Mo3Rh2Pt (P3m1) was studied in LDA+SOC, where its density of states N(E) averaged over approximately EF ± 0.2 eV equals 1.061 states/eV per atom.
Within SOGGA, WMoRu2 (P4/mmm) is found to have a density of states N(E) averaged over approximately EF ± 0.2 eV of 0.999 states/eV per atom, an average vF of 5.284 10⁵ m/s, a shear modulus (VRH average) of 135.3 GPa, an aggregate Young's modulus Y (VRH) of 356.4 GPa, an elastic stiffness c11 of 558.9 GPa and an elastic stiffness c12 of 141.9 GPa.